[DFT (PBE)] PbCdS₂ (P3m1), at a pressure of 1 GPa: electron effective mass m* = 0.41 mₑ
[optB86b-vdW] RbF (Fm-3m), on the lattice of CsF: computed band gap = 5.00 eV; vs lab value: unstrained RbF (Fm-3m): band gap = 10.4 eV
[PBE+U] Mn₂TiMoO₇ (Cm), in the Mn₂GeMoO₇ lattice: max. atomic spin moment ms = 4.489 μ_B
[SevenNet-0+D3(BJ) (machine-learned potential)] BeCdZnTe₃ (P3m1): G_Hill = 12.02 GPa, Hill Young's modulus EH = 33.20 GPa, C11 = 63.77 GPa, C12 = 37.53 GPa, C13 = 34.54 GPa, C33 = 81.21 GPa